Relaxed structures from a DFT study of a regular Si atom (as a self-trapping site) near the interface of La-doped HfO2/SiO2 on Si(001)

They can include metastable forms and reference structures, such as a clean host or a free molecule. Learned potentials proposed many of the starting structures, and made any amorphous part.

A periodic cell (H4Hf29La4O128Si122), relaxed in r2SCAN:
287
Lattice="10.8885 0 0 0 10.8885 0 -0.2157 0.2866 38.3443" pbc="T T T"
Si 7.34 1.556 0.144
Si 6.499 6.709 0.333
Si 3.559 9.549 0.261
Si 4.34 4.438 0.357
Si 1.632 7.087 0.407
Si 9.249 4.02 0.472
Si 9.947 10.089 0.504
Si 0.69 1.007 0.595
Si 5.498 2.688 1.426
Si 5.327 8.396 1.502
Si -0.005 8.261 1.645
Si 2.778 5.549 1.744
Si 8.032 5.565 1.716
Si 2.499 0.084 1.764
Si 8.245 0.146 1.791
Si 10.756 2.82 1.81
Si 4.039 1.47 2.906
Si 6.708 4.099 2.999
Si 1.334 4.193 3.034
Si 9.463 6.925 2.991
Si 4.076 7.004 3.04
Si 6.733 9.648 2.953
Si 9.444 1.526 3.24
Si 1.262 9.575 3.159
Si 5.366 0.11 4.329
Si 8.088 8.276 4.348
Si 2.702 2.812 4.357
Si 5.39 5.54 4.354
Si 10.826 5.559 4.368
Si 10.816 0.092 4.489
Si 8.037 2.86 4.497
Si 2.673 8.251 4.459
Si 4.016 4.197 5.734
Si 6.766 6.885 5.734
Si 6.685 1.445 5.782
Si 1.341 1.459 5.774
Si 9.468 4.217 5.771
Si 1.288 6.887 5.778
Si 4.04 9.644 5.757
Si 9.425 9.611 5.774
Si 2.682 0.091 7.143
Si 8.073 0.082 7.121
Si 5.345 2.83 7.127
Si 10.825 2.825 7.107
Si 2.648 5.519 7.12
Si 8.117 5.558 7.143
Si 5.391 8.252 7.097
Si 10.811 8.263 7.124
Si 9.449 1.448 8.464
Si 4.007 1.467 8.509
Si 1.291 4.168 8.487
Si 6.738 4.172 8.483
Si 4.021 6.889 8.466
Si 9.47 6.915 8.505
Si 1.3 9.611 8.494
Si 6.734 9.609 8.486
Si -0.056 0.116 9.835
Si 5.394 0.105 9.84
Si 8.066 2.774 9.846
Si -0.053 5.542 9.841
Si 5.374 5.531 9.846
Si 2.62 2.799 9.861
Si 2.66 8.225 9.853
Si 8.095 8.262 9.853
Si 9.466 4.141 11.136
Si 4.002 4.144 11.192
Si 1.316 6.851 11.25
Si 6.743 6.887 11.211
Si 4.037 9.624 11.165
Si 9.456 9.656 11.173
Si 6.701 1.443 11.284
Si 1.276 1.459 11.262
Si 8.099 5.44 12.495
Si 5.392 8.292 12.544
Si 10.814 8.29 12.5
Si 8.13 0.094 12.605
Si 5.26 2.79 12.643
Si 10.769 2.852 12.597
Si 2.67 5.426 12.621
Si 2.703 10.964 12.552
Si 9.485 6.83 13.762
Si 6.699 4.154 13.913
Si 4.051 6.882 13.857
Si 1.301 9.642 13.865
Si 9.425 1.512 14.001
Si 6.771 9.615 13.96
Si 3.9 1.418 14.107
Si 1.298 4.059 14.072
Si 0.306 0.465 15.105
Si 0.227 5.846 15.141
Si 7.939 7.912 15.11
Si 2.483 8.049 15.121
Si 5.628 5.791 15.205
Si 5.613 0.293 15.297
Si 7.768 2.615 15.333
Si 1.978 2.167 15.442
O 1.347 6.961 15.576
O 6.79 6.878 15.669
O 6.692 1.444 15.768
H 5.016 5.224 16.434
O 8.875 8.355 16.381
H 10.784 10.857 16.437
O 3.191 8.565 16.501
O 10.473 5.421 16.576
O 8.219 3.39 16.702
O 5.049 10.469 16.66
O 2.018 2.333 17.115
Si 3.798 9.76 17.39
O 2.637 10.807 17.703
Si 8.907 8.288 17.982
Si 8.138 3.935 18.222
Si 10.522 5.604 18.162
Si 1.909 1.223 18.334
O 7.235 5.276 18.369
O 7.428 7.943 18.526
O 9.43 9.715 18.477
O 9.887 7.079 18.579
O 0.364 0.79 18.651
O 9.623 4.383 18.723
O 1.115 5.559 18.801
O 4.316 9.138 18.797
O 7.516 2.773 19.134
O 5.185 6.667 19.092
Si 6.806 6.594 19.211
Si 10.309 10.645 19.476
O 2.588 1.646 19.737
Si 4.269 7.817 19.763
O 5.73 0.939 19.911
O 2.798 7.185 20.037
Si 2.051 5.739 20.111
O 3.216 4.624 20.172
Si 6.565 2.242 20.323
O 0.331 9.528 20.274
O 9.372 0.536 20.499
O 5.59 3.524 20.724
O 7.276 6.627 20.756
O 2.88 9.834 20.905
O 5.107 8.421 21.036
Hf 4.758 10.551 21.085
O 0.584 3.056 21.256
Si 4.266 4.254 21.354
O 1.052 5.624 21.412
La 9.931 7.363 21.499
Si 1.413 9.729 21.513
O 9.483 4.952 21.602
Hf 2.117 1.908 21.68
O 7.451 2.046 21.672
O 8.455 9.128 21.659
Si 0.045 4.368 21.986
O 4.913 5.522 22.123
Hf 8.356 0.224 22.167
O 1.08 0.256 22.261
O 3.932 0.898 22.344
Hf 6.775 8.232 22.333
O 3.449 3.367 22.423
O 1.075 8.492 22.45
O 6.305 10.347 22.401
La 7.328 4.537 22.529
O 7.809 6.742 23.171
O 9.629 0.489 23.596
O 0.031 4.103 23.57
O 2.636 6.755 23.705
O 10.211 7.358 23.78
O 5.283 8.075 23.843
O 1.958 1.933 23.947
Hf 4.476 6.315 23.976
O 5.801 2.498 24.117
Hf 3.997 1.708 24.222
O 7.576 9.055 24.346
O 6.169 5.097 24.494
Hf 1.147 7.797 24.467
Hf 0.485 0.741 24.566
Hf 8.63 7.411 24.992
O 1.354 9.844 24.954
O 4.161 10.747 25.016
Hf 5.873 9.664 25.255
Hf 10.722 4.239 25.535
O 8.99 5.403 25.548
O 0.804 5.978 25.483
O 10.363 2.098 25.743
Hf 5.945 3.629 25.81
O 4.15 5.818 25.925
O 4.166 2.642 26.171
O 2.233 7.881 26.339
O 9.846 8.375 26.282
O 7.691 3.043 26.502
Hf 2.797 9.824 26.549
O 4.826 8.628 26.598
O 6.674 10.892 26.587
O 1.899 0.813 26.698
O 7.414 7.314 26.82
O 1.499 3.937 26.854
Hf 2.301 5.88 26.863
Hf 9.156 1.925 27.442
O 6.232 5.012 27.365
O 9.882 4.034 27.54
Hf 8.229 5.32 27.483
Hf 5.339 6.825 27.469
O 9.675 10.838 27.747
Hf 3.18 1.936 27.837
Hf 8.988 8.668 28.023
O 4.069 10.837 27.959
O 0.995 6.107 28.438
O 3.701 6.082 28.413
O 1.771 9.519 28.429
Hf 6.157 0.277 28.483
O 9.108 6.681 28.725
O 10.714 2.078 28.814
Hf 0.646 3.971 28.838
O 7.611 1.668 28.922
O 5.034 2.045 29.014
O 7.374 9.518 28.977
O 2.535 3.409 29.11
Hf 0.329 10.981 29.14
O 7.976 4.512 29.379
O 5.822 7.152 29.418
O 2.22 0.913 29.531
O 10.394 9.021 29.459
Hf 1.32 7.797 29.611
O 3.353 8.108 29.934
Hf 3.31 10.12 29.995
Hf 6.619 3.164 30.072
O 5.166 4.441 30.15
O 5.314 10.248 30.193
Hf 4.188 6.128 30.461
O 10.629 4.693 30.617
Hf 8.828 5.858 30.707
Hf 6.444 8.636 30.68
O 2.12 5.997 30.759
O 8.162 7.718 30.89
O -0.079 7.047 31.031
O 10.641 0.37 31.113
La 3.391 2.548 31.201
O 1.474 9.212 31.215
O 1.148 2.673 31.533
Si 0.739 5.688 31.493
O 5.946 2.123 31.709
O 7.791 4.298 31.821
O 5.237 7.368 31.904
O 3.321 10.941 31.863
La 9.781 9.013 31.992
Si 0 1.706 32.054
O 9.389 2.31 32.095
O 3.75 4.811 32.237
O 7.262 9.642 32.485
Si 8.519 3.365 32.948
O 9.229 6.502 32.865
O 0.709 5.426 33.062
Hf 2.307 9.712 33.064
Si 6.02 2.064 33.332
O 3.149 7.954 33.359
Si 4.697 7.501 33.461
O 0.433 1.297 33.594
O 5.776 0.547 33.843
Si 4.191 4.648 33.767
Si 10.139 5.606 33.828
O 7.464 2.546 33.851
O 4.94 3.171 33.868
O 0.305 9.709 33.892
Si 6.494 9.966 33.893
O 9.468 4.144 33.985
O 4.949 6.051 34.176
O 5.481 8.725 34.161
O 3.059 10.714 34.606
Si 0.036 11.103 34.748
O 2.964 4.464 34.792
O 7.424 9.944 35.229
O 9.435 0.579 35.266
O 10.449 6.171 35.295
Si 2.621 0.489 35.984
O 2.752 2.105 35.981
O 1.002 11.082 36.047
Si 2.511 3.69 36.125
Si 8.263 10.874 36.246
O 0.967 4.133 36.374
Si 0.081 5.465 36.653
O 7.267 1.036 37.027
O 3.466 10.732 37.228
O 3.386 4.177 37.376
O 0.916 6.607 37.412
O 9.055 10.006 37.372
O 9.694 5.043 37.53
H 6.953 7.529 37.463
H 0.852 1.853 37.633
O 8.018 3.178 38.207
O 5.189 5.86 38.189
O 2.422 8.543 38.199

A periodic cell (H4Hf29La4O128Si122), relaxed in r2SCAN:
287
Lattice="10.8885 0 0 0 10.8885 0 -0.2157 0.2866 38.3443" pbc="T T T"
Si 7.302 1.501 0.17
Si 6.412 6.615 0.332
Si 3.531 9.493 0.275
Si 9.211 3.959 0.502
Si 4.266 4.364 0.476
Si 1.61 7.031 0.45
Si 9.884 10.021 0.516
Si 0.628 0.951 0.591
Si 5.478 2.633 1.486
Si 5.29 8.335 1.517
Si 7.979 5.511 1.722
Si 10.845 8.21 1.663
Si 2.459 0.044 1.756
Si 8.209 0.095 1.819
Si 10.723 2.765 1.833
Si 2.741 5.524 1.832
Si 3.996 1.417 2.931
Si 6.682 4.055 3.039
Si 9.416 6.875 3
Si 6.695 9.595 2.97
Si 1.289 4.143 3.073
Si 4.052 6.978 3.093
Si 1.229 9.538 3.165
Si 9.412 1.478 3.265
Si 5.329 0.061 4.348
Si 2.67 2.769 4.384
Si 5.367 5.503 4.389
Si 10.781 5.518 4.389
Si 8.057 8.233 4.366
Si 10.791 0.051 4.508
Si 8.015 2.819 4.527
Si 2.64 8.23 4.488
Si 1.312 1.419 5.799
Si 6.654 1.404 5.797
Si 3.987 4.158 5.756
Si 9.439 4.18 5.802
Si 6.743 6.849 5.763
Si 1.254 6.851 5.791
Si 4.01 9.611 5.788
Si 9.399 9.57 5.789
Si 5.322 2.796 7.145
Si 10.804 2.793 7.13
Si 2.622 5.489 7.135
Si 5.368 8.22 7.119
Si 10.787 8.229 7.142
Si 8.05 10.936 7.135
Si 2.659 0.062 7.171
Si 8.094 5.526 7.17
Si 3.987 1.439 8.531
Si 9.426 1.416 8.48
Si 1.271 4.14 8.505
Si 6.715 4.141 8.502
Si 3.998 6.857 8.482
Si 9.451 6.886 8.527
Si 1.277 9.58 8.512
Si 6.714 9.58 8.504
Si 10.815 0.09 9.849
Si 5.38 0.081 9.858
Si 8.049 2.748 9.861
Si 2.605 2.778 9.879
Si 5.356 5.506 9.861
Si 10.821 5.517 9.861
Si 2.643 8.199 9.868
Si 8.079 8.239 9.869
Si 3.989 4.124 11.208
Si 9.45 4.118 11.151
Si 6.729 6.865 11.225
Si 4.023 9.599 11.178
Si 9.441 9.633 11.188
Si 1.261 1.437 11.274
Si 6.688 1.422 11.3
Si 1.304 6.829 11.267
Si 8.088 5.423 12.509
Si 10.804 8.273 12.513
Si 10.758 2.834 12.608
Si 2.664 5.411 12.636
Si 5.384 8.275 12.557
Si 2.694 10.946 12.56
Si 8.122 10.967 12.618
Si 5.253 2.776 12.656
Si 9.476 6.814 13.774
Si 6.69 4.142 13.929
Si 4.048 6.866 13.873
Si 1.292 9.628 13.873
Si 9.419 1.495 14.014
Si 6.765 9.601 13.97
Si 3.895 1.403 14.111
Si 1.288 4.045 14.077
Si 0.303 0.453 15.116
Si 0.226 5.835 15.147
Si 7.938 7.906 15.124
Si 2.48 8.041 15.127
Si 5.628 5.783 15.225
Si 5.613 0.288 15.303
Si 7.769 2.608 15.345
Si 1.977 2.158 15.439
O 1.346 6.951 15.577
O 6.792 6.872 15.686
O 6.689 1.438 15.779
O 8.885 8.367 16.382
H 10.786 10.843 16.447
H 5.019 5.22 16.456
O 3.185 8.564 16.504
O 10.483 5.421 16.587
O 8.23 3.39 16.706
O 5.048 10.464 16.662
O 2.032 2.338 17.108
Si 3.796 9.757 17.391
O 2.637 10.808 17.702
Si 8.922 8.303 17.984
Si 8.161 3.942 18.226
Si 10.539 5.616 18.172
Si 1.919 1.232 18.329
O 7.254 5.281 18.373
O 7.441 7.954 18.516
O 9.443 9.727 18.491
O 0.371 0.812 18.64
O 9.902 7.093 18.58
O 9.643 4.391 18.729
O 1.132 5.583 18.814
O 4.325 9.137 18.791
O 7.551 2.775 19.139
O 5.207 6.675 19.102
Si 6.829 6.606 19.209
Si 10.333 10.664 19.479
O 2.604 1.659 19.725
Si 4.297 7.833 19.771
O 5.782 0.933 19.918
Si 2.078 5.754 20.12
O 2.828 7.198 20.056
O 3.244 4.637 20.163
Si 6.605 2.244 20.33
O 0.375 9.553 20.259
O 9.414 0.559 20.515
O 5.617 3.518 20.715
O 7.312 6.65 20.748
O 2.926 9.845 20.916
O 5.152 8.446 21.03
Hf 4.795 10.576 21.108
O 0.606 3.083 21.248
Si 4.302 4.265 21.337
O 1.086 5.64 21.426
La 9.97 7.388 21.489
Si 1.45 9.755 21.506
O 9.511 4.98 21.575
O 8.497 9.167 21.647
Hf 2.139 1.936 21.67
O 7.49 2.062 21.682
Si 0.063 4.389 21.981
O 4.968 5.532 22.094
O 1.121 0.282 22.247
Hf 8.41 0.252 22.193
O 3.969 0.956 22.325
Hf 6.828 8.262 22.318
O 3.472 3.409 22.421
O 1.097 8.522 22.442
O 6.335 10.378 22.441
La 7.371 4.558 22.528
O 7.88 6.782 23.141
O 9.685 0.526 23.616
O 0.015 4.12 23.564
O 2.686 6.806 23.668
O 10.269 7.353 23.77
O 5.337 8.108 23.819
O 1.981 1.988 23.92
Hf 4.523 6.353 23.918
O 5.825 2.621 24.074
Hf 4.028 1.8 24.198
O 7.627 9.097 24.331
O 6.263 5.198 24.499
Hf 1.195 7.822 24.455
Hf 0.548 0.787 24.599
O 1.403 9.861 24.937
Hf 8.683 7.449 24.964
O 4.197 10.834 24.963
Hf 5.903 9.758 25.185
Hf -0.124 4.255 25.536
O 0.881 5.972 25.458
O 9.059 5.46 25.569
O 10.407 2.146 25.756
Hf 6.004 3.71 25.797
O 4.208 5.829 25.854
O 4.219 2.712 26.149
O 9.895 8.438 26.239
O 2.288 7.889 26.329
O 7.739 3.058 26.436
O 4.852 8.696 26.511
Hf 2.804 9.861 26.539
O 1.932 0.893 26.581
O 6.684 10.935 26.581
Hf 2.361 5.889 26.83
O 7.464 7.38 26.799
O 1.587 3.922 26.862
Hf 5.432 6.894 27.313
Hf 9.177 1.992 27.449
O 6.331 5.053 27.392
O 9.943 4.089 27.542
Hf 8.328 5.412 27.516
O 9.69 10.909 27.727
Hf 3.154 2.027 27.765
O 4.064 10.932 27.898
Hf 9.014 8.774 27.968
O 3.865 5.952 28.281
O 1.678 9.608 28.349
Hf 6.149 0.395 28.462
O 1.135 6.08 28.473
O 9.23 6.786 28.684
O 7.612 1.789 28.906
O 10.708 2.129 28.867
Hf 0.694 4.01 28.879
O 5.047 2.188 28.967
O 7.431 9.642 28.986
O 2.554 3.433 29.166
Hf 0.303 11.028 29.185
O 5.827 7.306 29.259
O 8.108 4.599 29.404
O 2.229 0.932 29.484
O 10.345 9.11 29.45
Hf 1.198 7.795 29.643
O 3.29 8.126 29.567
Hf 3.266 10.093 29.905
Hf 6.656 3.321 30.064
O 5.276 10.304 30.101
Hf 4.237 6.296 30.19
O 5.126 4.534 30.522
Hf 6.487 8.74 30.605
O 0.243 4.664 30.811
Hf 9.073 5.937 30.775
O 2.289 6.293 30.949
O 8.065 7.607 30.892
O -0.164 7.132 30.974
La 3.45 2.361 31.145
O 1.54 9.267 31.122
O 10.597 0.322 31.177
O 6.13 2.071 31.593
O 1.225 2.463 31.656
O 5.083 7.593 31.705
O 7.934 4.322 31.792
Si 1.428 5.238 31.845
O 3.369 10.897 31.824
La 9.756 8.95 31.994
Si -0.002 1.612 32.159
O 9.408 2.259 32.258
O 2.818 4.428 32.438
O 7.234 9.65 32.445
O 9.229 6.589 32.923
Si 8.543 3.406 32.986
Hf 2.258 9.767 33.03
Si 6.028 2.074 33.208
O 0.76 5.619 33.247
Si 4.582 7.538 33.263
O 3.05 8.008 33.344
O 4.76 3.127 33.476
O 4.712 5.941 33.644
O 0.433 1.176 33.692
Si 3.904 4.526 33.68
O 5.783 0.569 33.769
Si 6.441 9.944 33.846
O 7.356 2.712 33.86
Si 10.144 5.702 33.88
O 0.272 9.608 33.91
O 9.507 4.211 33.99
O 5.448 8.655 34.062
O 3.045 10.71 34.597
Si -0.002 10.968 34.809
O 3.179 4.449 35.089
O 7.315 9.916 35.223
O 9.394 0.46 35.312
O 10.351 6.217 35.389
Si 2.586 0.412 36.003
O 2.668 2.036 36.016
O 0.982 10.933 36.098
Si 2.455 3.611 36.258
O 0.914 4.115 36.297
Si 8.183 10.794 36.268
Si 0.035 5.434 36.677
O 7.213 0.979 37.05
O 3.456 10.657 37.229
H 6.848 7.419 37.446
O 8.949 9.913 37.406
O 0.919 6.511 37.472
H 0.749 1.804 37.62
O 3.166 3.995 37.637
O 9.673 4.974 37.568
O 7.985 3.117 38.227
O 5.085 5.768 38.198
O 2.391 8.486 38.225

A periodic cell (H4Hf29La4O128Si122), relaxed in r2SCAN:
287
Lattice="10.8885 0 0 0 10.8885 0 -0.2157 0.2866 38.3443" pbc="T T T"
Si 7.377 1.558 0.125
Si 6.52 6.714 0.335
Si 3.593 9.537 0.297
Si 9.283 4.031 0.446
Si 4.367 4.441 0.374
Si 1.668 7.08 0.424
Si 9.99 10.099 0.5
Si 0.728 1.015 0.606
Si 5.532 2.687 1.423
Si 5.355 8.391 1.522
Si 0.022 8.264 1.643
Si 8.062 5.568 1.704
Si 2.526 0.084 1.781
Si 8.275 0.148 1.777
Si 10.781 2.833 1.803
Si 2.81 5.551 1.765
Si 4.066 1.477 2.908
Si 6.735 4.105 2.993
Si 1.354 4.199 3.04
Si 9.483 6.932 2.986
Si 6.761 9.658 2.953
Si 4.101 7.008 3.058
Si 9.463 1.536 3.229
Si 1.279 9.579 3.165
Si 5.388 0.117 4.33
Si 8.108 8.281 4.346
Si 2.721 2.816 4.357
Si 5.415 5.541 4.357
Si 10.843 5.567 4.367
Si 10.83 0.1 4.485
Si 8.056 2.865 4.493
Si 2.69 8.258 4.467
Si 4.033 4.203 5.733
Si 6.784 6.893 5.733
Si 1.355 1.465 5.771
Si 6.702 1.455 5.78
Si 9.482 4.225 5.767
Si 1.3 6.894 5.78
Si 9.44 9.62 5.771
Si 4.057 9.654 5.757
Si 2.694 0.098 7.141
Si 8.085 0.088 7.118
Si 5.357 2.837 7.125
Si 10.838 2.833 7.102
Si 2.661 5.525 7.117
Si 8.13 5.565 7.141
Si 5.405 8.258 7.093
Si 10.822 8.271 7.122
Si 4.015 1.477 8.507
Si 9.458 1.458 8.457
Si 1.3 4.176 8.482
Si 6.746 4.182 8.479
Si 4.029 6.899 8.461
Si 9.479 6.925 8.502
Si 1.308 9.621 8.49
Si 6.742 9.618 8.482
Si -0.05 0.127 9.829
Si 5.399 0.112 9.835
Si 8.072 2.781 9.839
Si 5.378 5.54 9.84
Si -0.046 5.551 9.835
Si 2.665 8.234 9.847
Si 8.099 8.271 9.849
Si 2.624 2.808 9.857
Si 9.47 4.151 11.126
Si 4.001 4.158 11.186
Si 1.319 6.863 11.243
Si 6.742 6.899 11.204
Si 4.037 9.635 11.16
Si 9.457 9.669 11.165
Si 1.278 1.47 11.259
Si 6.703 1.453 11.276
Si 8.098 5.449 12.48
Si 5.386 8.301 12.538
Si 10.816 8.304 12.489
Si 2.702 10.974 12.548
Si 8.128 0.105 12.598
Si 5.256 2.798 12.63
Si 10.767 2.863 12.591
Si 2.666 5.438 12.617
Si 9.479 6.846 13.741
Si 6.692 4.164 13.892
Si 4.042 6.896 13.856
Si 6.762 9.629 13.949
Si 1.298 9.653 13.861
Si 9.42 1.524 13.993
Si 3.893 1.435 14.101
Si 1.288 4.076 14.067
Si 0.302 0.479 15.098
Si 0.211 5.864 15.129
Si 7.925 7.92 15.087
Si 2.472 8.06 15.125
Si 5.62 5.795 15.189
Si 5.605 0.308 15.288
Si 7.757 2.629 15.315
Si 1.967 2.187 15.435
O 1.335 6.972 15.578
O 6.782 6.883 15.65
O 6.686 1.456 15.759
H 5.014 5.221 16.418
O 8.857 8.361 16.359
H 10.782 10.871 16.429
O 3.174 8.582 16.509
O 10.426 5.447 16.552
O 8.195 3.423 16.677
O 5.034 10.485 16.651
O 1.994 2.36 17.11
Si 3.778 9.79 17.381
O 2.618 10.84 17.689
Si 8.875 8.309 17.958
Si 10.476 5.627 18.138
Si 8.094 3.968 18.194
Si 1.885 1.25 18.327
O 7.197 5.313 18.34
O 9.405 9.741 18.43
O 7.395 7.976 18.508
O 0.344 0.81 18.649
O 9.847 7.101 18.567
O 9.577 4.408 18.707
O 1.074 5.579 18.76
O 4.287 9.188 18.806
O 7.449 2.805 19.088
O 5.144 6.706 19.06
Si 6.766 6.627 19.188
Si 10.257 10.674 19.445
O 2.566 1.675 19.73
Si 4.222 7.841 19.742
O 5.647 0.989 19.871
O 2.742 7.224 19.991
O 3.167 4.665 20.134
Si 2.001 5.775 20.071
Si 6.49 2.288 20.276
O 0.246 9.556 20.279
O 9.286 0.567 20.433
O 5.536 3.582 20.682
O 7.222 6.65 20.737
O 2.791 9.889 20.874
O 5.023 8.438 21.037
Hf 4.685 10.574 21.028
O 0.558 3.087 21.227
Si 4.211 4.301 21.321
O 1.003 5.666 21.372
La 9.862 7.39 21.489
Si 1.338 9.774 21.503
O 7.375 2.088 21.624
O 9.44 4.971 21.594
O 8.383 9.142 21.634
Hf 2.094 1.945 21.67
Si 0.013 4.401 21.953
Hf 8.252 0.25 22.089
O 4.841 5.572 22.096
O 0.997 0.308 22.246
O 3.881 0.896 22.338
Hf 6.698 8.261 22.334
O 6.241 10.371 22.318
O 3.407 3.398 22.385
La 7.268 4.569 22.5
O 1.023 8.553 22.466
O 7.734 6.761 23.162
O 9.507 0.513 23.529
O 0.035 4.137 23.536
O 2.564 6.795 23.755
O 10.14 7.398 23.754
O 5.214 8.083 23.855
O 1.939 1.922 23.963
Hf 4.407 6.322 23.973
O 5.761 2.432 24.118
Hf 3.967 1.651 24.233
O 7.488 9.07 24.331
Hf 0.37 0.757 24.439
O 6.08 5.045 24.458
Hf 1.058 7.87 24.476
Hf 8.561 7.434 24.983
O 1.28 9.943 25.004
O 4.11 10.718 25.086
Hf 5.816 9.609 25.341
Hf 10.685 4.285 25.492
O 8.927 5.414 25.515
O 0.708 6.053 25.486
O 10.372 2.11 25.693
Hf 5.937 3.578 25.797
O 4.118 5.838 25.929
O 4.156 2.572 26.202
O 9.803 8.405 26.24
O 2.159 7.932 26.316
O 7.676 2.957 26.446
Hf 2.756 9.811 26.634
O 4.75 8.572 26.657
O 6.667 10.814 26.653
O 1.49 4.012 26.766
Hf 2.267 5.953 26.816
O 7.343 7.316 26.78
O 1.778 0.709 27.092
O 6.235 4.972 27.347
Hf 9.175 1.933 27.423
O 9.859 4.054 27.491
Hf 8.225 5.37 27.483
Hf 5.31 6.773 27.498
O 9.699 10.862 27.716
Hf 3.266 1.851 27.914
Hf 9.033 8.741 28.032
O 4.117 10.775 27.988
O 3.647 6.049 28.425
O 0.976 6.122 28.4
Hf 6.188 0.227 28.551
O 1.869 9.399 28.556
Hf 0.695 4.015 28.706
O 9.114 6.744 28.675
O -0.119 2.109 28.752
O 7.643 1.677 28.936
O 7.405 9.492 29.034
Hf 0.466 11.031 29.026
O 5.066 1.979 29.105
O 2.525 3.296 29.102
O 8.009 4.563 29.372
O 5.757 7.11 29.441
O 10.442 9.108 29.444
O 2.364 0.859 29.693
Hf 1.227 7.652 29.769
Hf 6.748 3.189 30.113
Hf 3.307 9.966 30.098
O 5.191 4.351 30.174
O 3.251 7.915 30.217
O 5.3 10.147 30.216
O 10.598 4.491 30.542
Hf 4.131 6.019 30.504
O 2.051 5.504 30.722
Hf 8.976 5.887 30.719
Hf 6.449 8.545 30.726
O 8.16 7.67 30.899
O 10.699 6.996 30.95
O 0.027 0.561 31.075
La 3.627 2.423 31.162
O 1.406 9.116 31.373
Si 0.974 4.668 31.595
O 6.032 2.066 31.732
O 1.257 2.992 31.788
O 7.852 4.237 31.822
O 5.264 7.257 31.949
O 3.368 10.795 31.95
La 9.862 8.92 31.996
Si 0.136 1.771 32.133
O 9.545 2.373 32.23
O 3.788 4.703 32.281
O 7.27 9.588 32.485
O 9.259 6.573 32.921
Si 8.545 3.368 33.017
O 0.64 5.223 33.048
Hf 2.338 9.593 33.159
Si 6.081 1.981 33.362
Si 4.765 7.408 33.514
O 3.211 7.849 33.47
O 0.601 1.313 33.636
Si 4.254 4.561 33.808
Si 10.147 5.624 33.84
O 5.805 0.473 33.863
O 7.525 2.46 33.871
O 4.994 3.081 33.896
O 0.333 9.715 33.944
Si 6.544 9.895 33.908
O 9.346 4.236 34.1
O 5.031 5.948 34.213
O 5.564 8.632 34.209
O 3.1 10.649 34.668
O 3.01 4.406 34.813
Si 0.109 11.115 34.776
O 7.514 9.935 35.215
O 9.503 0.627 35.259
O 10.576 6.191 35.279
Si 2.674 0.461 36.028
O 2.812 2.077 36.019
O 1.049 11.081 36.094
Si 2.544 3.657 36.154
Si 8.33 10.892 36.226
O 0.999 4.104 36.383
Si 0.136 5.457 36.646
O 7.316 1.04 37.006
O 3.525 10.725 37.274
O 3.403 4.173 37.404
O 0.973 6.576 37.438
O 9.123 10.03 37.356
O 9.723 5.052 37.497
H 6.963 7.545 37.464
H 0.895 1.865 37.649
O 8.049 3.185 38.194
O 5.208 5.865 38.194
O 2.452 8.539 38.216
